[r2SCAN ΔSCF on r2SCAN+rVV10 geometries] amorphous SiO2 with 4.1 Si-CH3 per nm², C atom (in C6H10; bonded to 3 H and C; one of 2 alike) of reacted 3-hexyne (turned into C7H13 (with CH3 from the slab, on Si)), coverage 0.69 per nm² (remark: its lab check passed, but had no case like this; one small patch, and a learned potential made the glass; other products may be lower): binding energy Eb of the carbon 1s level with respect to the vacuum level of the surface without adsorbates (calibrated to one measured line) = 289.34 eV